| formula | space group | method | remark | result |
|---|---|---|---|---|
| BiB₃F₁₂ | P6₃/m | r²SCAN | - | average on-site force constant of Bi 185 N/m; average on-site force constant of B 571 N/m; average on-site force constant of F 217 N/m |
| chalcopyrite GaInP₂ | - | r²SCAN | - | centre wavenumber of the strongest Raman band 313 1/cm; percentage of the total Raman spectral area in the strongest line 28; scattering efficiency of the strongest Raman-active phonon 480 ×10⁻⁹ per cm per sr; differential Raman cross section per unit volume summed over all lines 1700 ×10⁻⁹ per cm per sr; Tr(ε∞)/3 9.60 |
| cubic Mn₃B₇O₁₃Br | - | r2SCAN+U and HSE06 | has imaginary modes | ion-clamped dielectric constant 3.20; refractive index n 1.79; double refraction 0.000; below-gap reflectance 0.080; high-frequency polarizability α∞ 23.3 Å³ per formula unit; highest LO frequency of the IR-active modes 1241 1/cm |
| ZrHg₃S₂Cl₆ | P2₁/c | r2SCAN+rVV10 | - | vibrational free energy F_vib at T = 50 K 28 meV atom⁻¹; vibrational free energy F_vib at T = 100 K 21 meV atom⁻¹; vibrational free energy F_vib at T = 200 K -4 meV atom⁻¹; vibrational free energy F_vib at T = 298 K -40 meV atom⁻¹; vibrational free energy F_vib at T = 600 K -194 meV atom⁻¹; vibrational free energy F_vib at T = 1000 K -457 meV atom⁻¹ |